Crystal  Symmetry  Case  Functional  Volume [Å³/atom]
tetragonal P2 Rh3  P4̄m2, no. 115  -  HSEsol  13
Al2Se5  I4/m  +2% uniaxial strain along [100]  r²SCAN  26
rhombohedral ordered GeTe₀.₂₅Se₀.₇₅  R3m, no. 160  -  GGA-PBEsol  23
GaAl3N2P2  P3m1  -  HISS  15
orthorhombic Al2 Ga1 P1 Sb2  Imm2, no. 44  -  r²SCAN  26
monoclinic Mg1 Pb1 Sn2 Te4  P2/m, no. 10  -  PET-MAD-S 1.6 (machine-learned potential)  32
monoclinic In1 N3 W1  P2₁/m, no. 11  -  PET-MAD-S 1.6 (machine-learned potential)  15
monoclinic S2 Se4 Ti2 Zr1  C2/m, no. 12  -  rVV10  23